First-principles data

compound, symmetry, system, method, remark, result
monoclinic indium gallium zinc oxide InGaZnO₄, P2/m, "(Ga_Zn–V_In) defect complex, Ga and Zn ordered in rows, charge -1, spin 1/2, on the In site with 6 O at a mean 2.19 Å, about Cs symmetry, nucleus: Zn with 5 O at 1.96 to 2.22 Å, 2.02 Å from the atom with the most spin", DFT-HSE06, -, ⁶⁷Zn electric quadrupole coupling e²qQ/h -8.30 MHz; quadrupole asymmetry parameter 0.51; local spin population from Voronoi analysis 0.006 electrons; s-orbital spin population in the atom's PAW sphere -0.004 electrons; p contribution to the site's PAW-sphere spin magnetisation -0.004 electrons; integrated d spin density inside the atomic PAW sphere 0.014 electrons
wurtzite ZnO, -, "(N_O–N_O) defect complex, charge +1, spin 1/2, about C1 symmetry, nucleus: Zn with 3 O at 1.91 to 1.93 Å and 1 N at 2.10 Å, 2.1 Å from the atom with the most spin", DD-PBE0 on HSE06 geometries, this charge is never the stable one, ⁶⁷Zn electric quadrupole coupling e²qQ/h 39.9 MHz; local spin population from Voronoi analysis 0.024 electrons